{"formula": "single W adatom on the Cu_0.75Mn_0.25 top layer of Cu(111)", "xc": "transition-state theory on RPBE with PBEsol's prefactor", "remark": "not checked against measurements; functionals disagree on its spin; the added element's arrangement is assumed; the prefactor is assumed, and may be tenfold off", "exchange rate per path with a surface atom at 25 °C [s⁻¹]": 5.3e-07, "exchange rate per path with a surface atom at 100 °C [s⁻¹]": 0.0028, "exchange rate per path with a surface atom at 250 °C [s⁻¹]": 51, "exchange rate per path with a surface atom at 400 °C [s⁻¹]": 12000}